Relaxed structures from a DFT study of a Ga vacancy near the interface of Al2SiO5 on GaN(0001)

They can include metastable forms and reference structures, such as a clean host or a free molecule. Learned potentials proposed many of the starting structures, and made any amorphous part.

A periodic cell (Al60Ga149H8N150O152Si30, charge +3), relaxed in HSE06:
549
Lattice="11.037 11.47 0 -11.92 11.47 0 0.5053 -0.5656 23.5528" pbc="T T T"
N -8.339 12.395 0.041
N 3.143 12.393 0.042
N 0.466 1.668 0.091
N 2.684 3.962 0.078
N -3.414 5.542 0.087
N -1.204 7.837 0.058
N -4.248 8.599 0.06
N 7.236 8.608 0.055
N -10.497 10.138 0.064
N 0.988 10.125 0.054
N -2.1 10.865 0.082
N 9.372 10.871 0.1
N 0.027 13.129 0.073
N 2.259 15.43 0.106
N -3.836 17.015 0.069
N -1.641 19.314 0.084
Ga 3.621 7.525 0.517
Ga -3.461 12.193 0.484
Ga 8.004 12.171 0.542
Ga -6.536 12.955 0.49
Ga 4.937 12.968 0.497
Ga -4.343 15.195 0.532
Ga 3.187 19.008 0.544
Ga 1.394 5.29 0.6
Ga -1.613 6.002 0.606
Ga -4.792 6.823 0.633
Ga -5.634 9.832 0.567
Ga 5.841 9.824 0.573
Ga -8.671 10.558 0.606
Ga 2.808 10.554 0.599
Ga 7.118 15.21 0.593
Ga -7.418 15.971 0.553
Ga 4.072 15.981 0.579
Ga 0.986 16.77 0.649
Ga -2.045 17.475 0.628
Ga -5.215 18.288 0.606
Ga -0.781 3.009 0.687
Ga 0.574 8.322 0.651
Ga -2.545 9.075 0.724
Ga -11.818 11.38 0.741
Ga -0.336 11.375 0.721
Ga -9.674 13.665 0.698
Ga 1.798 13.66 0.702
Ga -1.234 14.466 0.653
Ga 0.141 19.801 0.675
Ga -2.985 20.547 0.738
N -3.886 3.738 2.55
N 3.603 7.564 2.507
N -5.635 9.879 2.536
N 5.843 9.878 2.54
N -3.452 12.156 2.476
N 8.023 12.151 2.515
N -6.527 12.912 2.477
N 4.955 12.915 2.486
N -4.323 15.206 2.508
N -7.417 15.953 2.523
N 3.169 19.03 2.545
N -0.79 2.98 2.625
N 1.418 5.29 2.566
N -1.655 6.035 2.572
N -4.759 6.807 2.592
N 0.56 8.325 2.589
N -2.532 9.093 2.644
N -8.729 10.618 2.569
N 2.757 10.614 2.565
N -0.346 11.372 2.642
N -9.631 13.663 2.625
N 1.852 13.657 2.629
N -1.233 14.446 2.602
N 4.071 15.962 2.558
N 0.984 16.763 2.6
N -2.098 17.508 2.585
N -5.186 18.28 2.56
N 0.113 19.802 2.609
N -11.833 11.38 2.66
N -2.977 20.57 2.657
Ga 4.944 6.284 3.071
Ga -6.09 14.695 3.139
Ga -2.572 2.465 3.195
Ga 2.746 4 3.177
Ga -0.338 4.772 3.223
Ga -3.435 5.529 3.192
Ga -6.537 6.286 3.172
Ga 1.881 7.054 3.213
Ga -1.204 7.812 3.232
Ga -4.325 8.592 3.205
Ga 7.153 8.589 3.199
Ga -7.403 9.338 3.178
Ga 4.075 9.332 3.166
Ga -10.48 10.113 3.248
Ga 1.001 10.107 3.234
Ga -2.131 10.893 3.218
Ga -5.207 11.656 3.163
Ga 6.265 11.655 3.183
Ga -8.277 12.393 3.196
Ga 3.203 12.39 3.203
Ga 0.085 13.165 3.249
Ga -3.012 13.932 3.165
Ga 5.384 14.695 3.182
Ga 2.309 15.464 3.198
Ga -0.781 16.233 3.219
Ga -3.878 16.989 3.167
Ga 1.439 18.532 3.243
Ga -1.65 19.283 3.243
Ga 0.53 1.7 3.267
Ga 9.345 10.893 3.251
N 4.949 6.289 5.003
N -6.536 6.288 5.136
N 4.078 9.33 5.148
N -7.412 9.352 5.147
N -5.208 11.662 5.134
N -3.003 13.931 5.13
N -6.095 14.713 5.116
N 5.388 14.693 5.146
N -3.891 16.994 5.141
N 0.544 1.699 5.219
N -2.556 2.459 5.158
N 2.756 4.001 5.157
N -0.325 4.763 5.173
N -3.426 5.527 5.154
N 1.894 7.055 5.175
N -1.19 7.825 5.188
N -4.319 8.596 5.163
N 7.146 8.581 5.168
N -10.5 10.12 5.2
N 0.996 10.108 5.191
N -2.114 10.886 5.17
N 9.354 10.885 5.204
N 6.277 11.647 5.15
N -8.293 12.405 5.161
N 3.196 12.385 5.174
N 0.094 13.159 5.198
N 2.295 15.455 5.163
N -0.795 16.232 5.173
N 1.417 18.532 5.193
N -1.666 19.295 5.196
Ga 4.527 4.564 5.69
Ga 6.657 6.781 5.686
Ga 3.689 7.523 5.722
Ga -4.327 15.2 5.744
Ga 0.091 -0.088 5.839
Ga 2.321 2.223 5.806
Ga -0.79 2.982 5.793
Ga -3.883 3.741 5.774
Ga 1.44 5.275 5.79
Ga -1.657 6.038 5.78
Ga -4.775 6.802 5.764
Ga -7.841 7.567 5.792
Ga 0.584 8.326 5.825
Ga -2.544 9.092 5.787
Ga 8.91 9.09 5.803
Ga -5.653 9.87 5.779
Ga 5.828 9.866 5.783
Ga -8.728 10.619 5.814
Ga 2.764 10.596 5.816
Ga -0.344 11.37 5.817
Ga -3.44 12.153 5.779
Ga 8.032 12.159 5.82
Ga -6.535 12.938 5.764
Ga 4.954 12.918 5.798
Ga 1.869 13.67 5.802
Ga -1.237 14.441 5.776
Ga 4.062 15.98 5.774
Ga 0.978 16.738 5.792
Ga -2.127 17.505 5.777
Ga 0.102 19.81 5.833
N -0.777 2.993 7.749
N -3.88 3.742 7.734
N 4.604 4.878 7.676
N -1.631 6.04 7.728
N 6.362 6.694 7.667
N -4.781 6.806 7.718
N 3.931 7.299 7.698
N -7.852 7.567 7.74
N -2.515 9.076 7.747
N -5.66 9.893 7.738
N -3.43 12.152 7.734
N -6.562 13.02 7.724
N -1.234 14.44 7.732
N -4.334 15.197 7.713
N 4.046 15.98 7.731
N 0.954 16.74 7.746
N -2.199 17.511 7.736
N 0.071 -0.082 7.81
N 2.347 2.281 7.79
N 1.459 5.291 7.752
N 0.681 8.302 7.796
N 8.853 9.055 7.77
N 5.824 9.865 7.751
N 2.793 10.525 7.798
N -8.747 10.633 7.785
N -0.337 11.35 7.787
N 8.035 12.157 7.787
N 4.952 12.913 7.76
N 1.867 13.646 7.775
N 0.082 19.827 7.795
N 4.971 6.288 8.137
Ga -3.425 5.551 8.302
Ga -4.319 8.591 8.342
Ga -5.222 11.699 8.324
Ga -6.116 14.819 8.339
Ga -0.817 16.23 8.346
Ga -3.99 16.99 8.299
Ga 0.533 1.723 8.389
Ga -2.541 2.488 8.38
Ga 2.808 4.097 8.389
Ga -0.311 4.772 8.362
Ga -6.545 6.287 8.395
Ga 2.026 7.005 8.417
Ga -1.148 7.813 8.356
Ga 7.063 8.534 8.361
Ga 4.136 9.231 8.428
Ga -7.42 9.334 8.413
Ga -2.125 10.858 8.402
Ga 9.326 10.858 8.436
Ga 6.269 11.648 8.403
Ga -8.287 12.41 8.399
Ga 3.203 12.359 8.394
Ga 0.08 13.154 8.374
Ga -2.988 13.931 8.35
Ga 5.373 14.723 8.361
Ga 2.291 15.466 8.379
Ga 1.426 18.528 8.378
Ga -1.692 19.286 8.372
Ga -10.507 10.143 8.472
Ga 1.007 10.11 8.458
N -3.393 5.572 10.231
N -3.927 16.993 10.241
N -2.522 2.519 10.347
N -0.273 4.785 10.32
N -1.113 7.815 10.297
N 7.097 8.537 10.297
N -4.335 8.578 10.28
N -5.232 11.706 10.252
N 0.049 13.156 10.339
N -2.984 13.947 10.318
N 5.372 14.739 10.312
N -6.15 14.755 10.289
N 2.275 15.474 10.347
N -0.794 16.226 10.304
N 1.422 18.531 10.309
N -1.675 19.271 10.321
N 0.499 1.715 10.356
N 2.777 4.031 10.351
N 2.025 7.052 10.381
N -7.427 9.3 10.364
N 4.093 9.264 10.379
N -2.174 10.854 10.379
N 9.29 10.866 10.429
N 6.259 11.655 10.384
N -8.307 12.379 10.372
N 3.186 12.385 10.361
N 4.486 17.734 10.357
N -10.54 10.178 10.488
N 0.972 10.154 10.472
Ga -3.883 3.826 10.842
Ga -1.637 6.059 10.849
Ga -4.349 15.199 10.803
Ga -2.136 17.488 10.848
Ga 2.284 2.212 10.863
Ga -4.769 6.792 10.883
Ga 6.759 6.787 10.947
Ga -5.649 9.877 10.873
Ga -3.493 12.163 10.928
Ga -6.551 12.922 10.913
Ga 4.935 12.957 10.935
Ga 1.826 13.676 10.875
Ga 0.968 16.775 10.934
Ga 0.1 19.793 10.922
Ga -0.765 3.041 10.986
Ga 1.465 5.305 10.982
O 4.965 6.247 10.956
Ga 0.632 8.309 10.955
Ga -2.56 9.014 10.969
Ga 8.883 9.028 11.01
Ga 5.834 9.863 10.979
Ga -0.444 11.403 11.028
Ga 8.011 12.227 10.982
Ga -1.23 14.463 10.962
Ga 4.036 15.983 11.033
Ga 4.487 4.447 11.117
Ga -8.696 10.573 11.103
Ga 2.789 10.601 11.053
Ga 11.028 11.437 11.065
Ga 3.171 18.995 11.097
Ga 3.675 7.602 11.253
H -2.452 8.639 12.447
H 8.857 8.704 12.517
O -5.537 10.312 12.596
O 2.217 2.132 12.724
O -3.929 3.901 12.69
O -1.641 5.727 12.698
O -4.619 6.449 12.669
O 1.745 13.552 12.734
O -4.476 15.188 12.671
O -2.271 17.035 12.691
O 0.358 19.625 12.73
O 1.131 8.119 12.767
O 5.875 9.654 12.802
O 3.27 10.384 12.789
O -3.63 12.503 12.801
O 7.834 12.657 12.837
O -6.538 13.245 12.792
O 4.977 13.283 12.796
O 0.698 16.929 12.833
O -4.931 18.029 12.8
O -0.449 0.507 12.927
O -0.325 3.251 12.88
O 4.108 4.14 12.948
O 1.323 5.514 12.892
O -8.302 10.357 12.88
O -0.892 11.866 12.859
O -0.865 14.629 12.873
O 3.683 15.623 12.887
O 3.059 18.555 12.869
O 3.889 7.301 13.201
Al -4.891 13.596 13.43
Al 6.6 13.837 13.389
Al -0.819 16.314 13.441
Al -3.902 16.69 13.395
Al 0.627 1.855 13.53
Al -0.261 4.928 13.479
Al -3.254 5.474 13.502
Al 0.127 13.243 13.511
Al -8.115 13.644 13.621
Al 3.367 13.656 13.606
Al -2.451 11.609 13.831
Al 1.686 18.093 13.795
Al 2.252 6.74 13.888
Al 5.707 7.164 13.895
O -3.362 10.04 13.964
O 8.176 10.365 14.023
Al 9.041 11.952 13.969
Si 0.546 8.813 14.139
Si -5.052 10.042 14.069
Si 6.56 9.974 14.198
O 1.137 10.305 14.181
Si -0.02 20.205 14.174
Al -5.152 7.018 14.281
Si 2.751 10.722 14.269
O -0.998 8.697 14.363
O -10.294 10.132 14.441
Si -8.738 10.723 14.368
Si 3.797 16.204 14.419
Si 4.257 4.697 14.483
O -1.577 20.079 14.494
O -3.382 7.007 14.638
O -5.552 8.628 14.632
O -8.606 12.299 14.601
O 2.982 12.272 14.581
O 5.516 5.636 14.73
O 6.857 8.392 14.729
O -2.665 4.484 14.848
Al -2.653 8.595 14.826
O 5.088 17.032 14.808
Al 8.733 8.939 14.946
O -3.495 16.454 15.032
O 2.974 5.507 15.13
O 1.218 7.626 15.116
O -5.447 11.191 15.109
O -4.747 13.923 15.073
O 6.595 13.879 15.066
O -7.828 14.665 15.148
O 3.589 14.693 15.103
O 2.488 16.973 15.082
O 0.672 18.975 15.055
O 0.753 1.762 15.205
O -0.238 5.332 15.245
O 0.295 13.233 15.19
O -0.863 16.772 15.183
O 5.93 10.918 15.29
O -2.231 12.169 15.405
O 3.275 9.959 15.597
O 9.179 12.429 15.591
O -7.977 10.254 15.801
Si -1.663 4.815 15.996
Si -2.269 16.36 16.011
O -2.802 9.248 16.382
Al -0.376 18.263 16.443
Al 0.131 6.813 16.458
O 8.77 9.478 16.522
Al 0.623 12.242 16.511
Al 1.104 0.879 16.589
Al -6.291 11.091 16.611
Si -5.206 13.904 16.575
Si 6.161 13.983 16.557
O 0.724 10.528 16.727
O -1.893 14.931 16.692
O -1.294 3.455 16.837
O -6.583 12.993 16.796
O 4.803 13.088 16.82
Al -8.26 13.899 16.809
Al 3.094 13.911 16.755
O -1.762 6.162 16.926
O -10.678 10.632 16.885
Al 5.662 11.394 16.938
O 1.364 14.971 16.925
O 1.846 3.531 16.976
Al 2.825 5.078 17.021
Al -2.46 12.634 16.99
Al 2.341 16.545 16.964
O -2.211 17.693 16.974
Al 2.792 10.59 17.169
O 2.256 12.389 17.218
Al 9.022 13.013 17.191
O -5.282 15.346 17.234
O -9.185 12.475 17.31
O 6.244 15.385 17.27
O 1.5 6.211 17.42
Al -8.799 10.652 17.374
O 1.005 17.665 17.394
O -0.717 19.683 17.392
O -0.262 8.166 17.475
O 7.108 12.877 17.466
O -4.129 13.041 17.52
Al -0.272 14.707 17.484
Al 0.301 3.284 17.686
O 3.921 6.601 17.685
O -4.782 6.758 17.723
O -4.916 10.121 17.725
O 3.587 15.391 17.717
O 3.43 18.092 17.688
O 4.06 3.907 17.765
O 6.765 6.821 17.807
Si -3.315 9.66 17.802
O -0.668 12.855 17.77
O -0.093 1.449 17.91
Si 0.467 9.478 17.934
O 6.678 10.144 17.942
Si 8.29 9.773 17.99
O 4.349 10.798 18.042
Si -0.013 20.947 17.979
O 2.104 9.116 18.139
Al -3.053 6.705 18.204
O -9.43 9.086 18.201
O -7.229 10.806 18.163
O -2.521 11.145 18.215
Al -3.44 18.213 18.31
Al 2.447 7.377 18.443
O 8.944 11.298 18.392
Al 1.951 18.809 18.445
Si -6.169 6.907 18.513
Si 5.342 6.884 18.536
Al -6.311 15.546 18.617
Al 5.122 15.58 18.604
O -3.029 8.409 18.783
O 8.582 8.448 18.859
O -2.324 2.517 19.038
O -0.62 15.532 18.971
O -0.13 4.095 19.159
O -2.643 5.264 19.21
O -6.498 8.318 19.244
Al 5.401 10 19.225
Al -6.011 10.061 19.193
O -0.115 10.298 19.162
Al -1.134 11.653 19.226
O -0.649 21.722 19.206
O 4.919 8.282 19.259
Al 10.396 11.712 19.29
O -3.057 16.751 19.269
Al -4.366 13.179 19.395
Al 7.095 13.204 19.412
O -2.746 13.984 19.45
Si -1.719 4.023 19.546
O 5.398 5.577 19.557
O -5.708 14.263 19.643
O 5.763 14.309 19.642
Si -2.105 15.522 19.599
O 4.918 17.075 19.553
O 2.076 6.968 20.035
O -4.809 11.528 19.954
O 1.617 18.43 20.047
O 6.583 11.622 20.066
O -0.79 0.953 20.945
O -1.205 12.373 20.885
O -6.142 10.031 21.066
O 5.331 9.986 21.067
O -1.393 3.712 21.174
O -1.708 15.263 21.225
O 1.428 2.562 21.301
O 2.309 4.727 21.288
O -2.109 7.298 21.305
O 6.35 7.485 21.349
O -3.45 9.836 21.347
O 8.006 9.834 21.328
O -10.2 11.097 21.33
O 1.326 11.092 21.34
O -4.242 13.434 21.341
O 7.335 13.585 21.267
O 0.999 14.041 21.342
O 1.887 16.203 21.338
O -2.533 18.754 21.327
O 0.254 6.013 21.446
O -5.152 7.516 21.366
O -8.571 9.045 21.386
O 2.914 9.009 21.387
O -7.305 14.112 21.412
O 4.194 14.134 21.422
Al 0.443 4.222 21.507
Al -5.838 5.898 21.519
Al 5.672 5.86 21.515
Si 2.412 6.355 21.479
O 4.051 6.66 21.506
O 0.22 8.644 21.457
Si -4.729 10.787 21.474
Si 6.724 10.775 21.493
Al -2.459 13.613 21.507
Si -5.668 14.396 21.513
Si 5.826 14.453 21.502
O -5.215 15.939 21.499
O 6.254 15.997 21.502
O -0.13 17.503 21.501
Si 1.951 17.837 21.503
O 3.587 18.169 21.516
O -0.226 20.121 21.473
Al 4.593 8.415 21.565
Al -6.887 8.454 21.555
Al 0.051 15.7 21.64
Al -2.003 2.119 21.699
Al -3.565 8.127 21.715
Al 7.927 8.125 21.715
Al 0.848 1.005 21.797
Al 3.049 3.216 21.784
Si -0.62 7.308 21.849
Si -9.976 9.592 21.842
Si 1.511 9.579 21.832
Al 0.408 12.459 21.764
Al 2.626 14.687 21.811
Si -1.046 18.782 21.882
H -2.97 4.982 22.622
H -1.585 10.217 22.619
H 9.884 10.229 22.636
H -7.889 11.825 22.575
H 3.586 11.826 22.577
H -3.36 16.466 22.603
N -4.744 11.121 23.249
N 6.729 11.123 23.257
N 2.3 6.515 23.354
N -2.445 13.403 23.415
N -5.601 14.15 23.41
N 5.896 14.155 23.4
N 1.867 17.996 23.391
N -2.019 1.92 23.529
N 0.184 4.156 23.479
N -6.014 5.717 23.543
N 5.475 5.71 23.533
N -6.858 8.746 23.513
N 4.625 8.736 23.507
N -0.226 15.64 23.549
